First-principles data

[HISS] C substituting for O, with F added, near the a-HfO₂/a-In₂O₃ interface, 6.4 angstroms inside the In₂O₃ (amorphous) from interface 1 (remark: one site in one model; one charge is only metastable; includes a wider rearrangement of the stack; an unsure charge correction; its depth differs with its charge; the same calculation in HSE06 missed its lab check): thermodynamic transition level ε(+5/+3) relative to the valence band maximum of amorphous In₂O₃ = 4.81 eV